| Crystal | Space group | System | Theory | Remark | Total spin moment per cell [Bohr magnetons] | Largest local magnetic moment (spin contribution) [Bohr magnetons] |
|---|---|---|---|---|---|---|
| Cu3PS4 | Pmn21, No. 31 | iodine replacing sulfur (site 2 of 3), 1/16 substitution | DFT (PBEsol) | doubtful: the moment doesn't fit the electron count, so bands are partly filled on this k-mesh | 0.711 | 0.121 |